With DFT-r2SCAN, we obtain for Mo at the Σ7 (21-30)[0001] symmetric tilt grain boundary in hcp Ru (one solute atom per 0.61 nm²) (remark: not checked against measurements; the host has moments that may be an artifact) a free-surface segregation energy from a substitutional site in bulk Ru (negative if bound) (solute left where the cleavage finds it) of -0.09 eV.